Computed values

crystal & system & theory & remark & result \\
\hline
B-doped wurtzite AlN with B on 16.7% of cation sites, filling adjacent (0001) planes one after another & stress-free, Al40B8N48 cell, single domain & DFT (PBEsol) & the same calculation in r2SCAN+rVV10 missed its lab check & piezoelectric tensor component d33 6.0 pm/V; piezoelectric tensor component d31 -2.3 pm/V; piezoelectric tensor component d15 -3.4 pm/V; piezoelectric strain coefficient d33,f of a laterally clamped film, along c 4.57 pm/V \\
gas-phase electron-impact dissociative ionization e + SiHClI₂ → SiHClI⁺ + I + 2e & - & CCSD(T)//ωB97X-D3(BJ) & not checked against measurements & thermochemical reaction threshold ΔE(0 K) 10.53 eV \\
reaction Ru(EtCp)(dmpd)* + O* → Ru(CH3C(CH)CHC(CH2)CH3)(EtCp)* + OH* on Ru(0001) precovered with 5.0 O per nm² & 1.59 nm² cell, dmpd: 2,4-dimethylpentadienyl & optB88-vdW//rev-vdW-DF2 & the same calculation in rev-vdW-DF2 missed its lab check on clean surfaces' barriers; the clean surface's cell may differ in width & ΔEa,app (covered − clean), with gas-phase reference states 0.57 eV \\
amorphous oxide with a metal composition of In:Ga:Zn = 3:2:1 & O atom (bonded to 3 In; 3.93 Å from the defect) at an O vacancy holding one H (charge -1; as H on metal; the missing O was bonded to 2 In and 1 Zn; nearest metals In at 2.0 Å, Zn at 2.3 Å, In at 2.5 Å, Ga at 2.8 Å and Ga at 3.4 Å) & r2SCAN meta-GGA & not checked against measurements; a learned potential made the glass; it may ionize in a larger cell; metals trap two of the electrons, and in HSE06 such forms are almost never as stable as charge +1; without the cell's charged background, about 0.2 eV higher per unit of positive charge; with the core hole its sign may differ & O 1s binding energy shift in the initial-state approximation, relative to the O mean in the pristine film -0.47 eV; ΔEB(O 1s, initial state) with respect to the same site in the defect-free cell 0.13 eV \\
diamond cubic silicon & point defect Be_Si, net spin 1 μB at charge -1 and 0 μB at charge -2 & DD-r²SCAN & such barriers missed their lab check, and real ones can be far lower & classical activation energy for electron capture at charge -1, from the CC diagram 0.37 eV \\
the gas-phase reaction Ga(OEt) → GaH + MeCHO & - & r²SCAN-D4//PBE0-D3(BJ) & not checked against measurements & ΔH_rxn at 298 K 202.0 kJ/mol \\
initially bare Cu(110), after adsorbing 16.7 Cl per nm² & removal of one surface atom as Cu(g), 0.72 nm² cell & rev-vdW-DF2//r²SCAN+rVV10 & not checked against measurements; a rebuilt layer, which a real surface needn't reach; an upper bound & ΔE_rem (minimum over sites found, any ligands supplied by the surface) 3.54 eV \\
gas-phase dissociation Si(NHSiMe3) → Si + NHSiMe3 & - & PBE0-D3(BJ)//ωB97X-D3(BJ) & not checked against measurements & D_0 4.55 eV \\
clean NiSi(010) (Pnma setting, b the shortest axis) & surface Ni atom (bonded to 4 Si, and to C of the adsorbate; level with the adsorbate-free surface's top heavy atom) beside reacted CF3COOH (split into OH (on Si) and C2F3O (on Ni and Si)), coverage 0.89 per nm² & r²SCAN+rVV10 & the thin slab distorts; the surface is metastable, as it has a lower form; other products may be lower & minimum Ni–Si bond length 2.24 Å; maximum Ni–Si bond length 2.28 Å; substrate–adsorbate bond distance d(Ni–C) 2.11 Å \\
gas-phase reaction Ge(NMe2)4 + H2O → Ge(NMe2)3(OH) + HNMe2 & - & CCSD(T)//PBE0-D3(BJ) & not checked against measurements; the barrier from the reactants' complex may be much higher & single-step enthalpy barrier at 298 K from separated reactants 75.0 kJ/mol \\
MoF₅* + Zn* → MoF₄* + ZnF* on Mo(110) & - & r²SCAN+rVV10//rev-vdW-DF2 & this method puts whole depositions too far uphill & ΔE_rxn (species adsorbed separately) -0.22 eV \\
Sn on In's site with added H near the interface of amorphous HfO2 on amorphous In2O3 & 0.3 Å into the amorphous In2O3 from interface 1 & r2SCAN meta-GGA & one site in one model; one charge is only metastable; the glass itself may hold the carrier; the same calculation in HSE06 missed its lab check & trap energy ET − EV for the +1/0 transition, with respect to the a-In₂O₃ valence band 1.52 eV \\